Simulation summary

compound & symmetry & theory & constant-volume specific heat capacity at 298 K [J/(g K)] \\
\hline
CdAlCl4 & P-1 & r²SCAN+rVV10 & 0.482 \\
tetragonal La$_{2}$Ag$_{2}$O$_{2}$TeSe & P4mm & r2SCAN & 0.253 \\